r²SCAN+rVV10 predicts that CuPd$_2$Te$_6$ (P-31m, trigonal) has a shear modulus of 25.5 GPa, a Young's modulus of 67.8 GPa, a Poisson ratio of 0.33, a density of 8.00 g/cm³, a hydrostatic bulk modulus of 66.2 GPa and a universal anisotropy index of 1.1.